Simulation summary

| Crystal | Symmetry | Case | Theory | Remark | top zone-centre optical mode [1/cm] |
|---|---|---|---|---|---|
| B6PAs3Sb2 | P3m1, trigonal | - | PET-OMat-S (machine-learned potential) | without LO-TO splitting | 746 |
| HfZrTi2Fe2Ru2 | P-4m2 | - | SevenNet-l3i5 (machine-learned potential) | without LO-TO splitting | 265 |
| Sr2TeI2 | R-3m | - | rVV10 | without LO-TO splitting | 150 |
| ordered Ga0.25Al0.75P | Pmm2, orthorhombic | ε_biax = +1.5% in the (100) plane | PBEsol | without LO-TO splitting | 429 |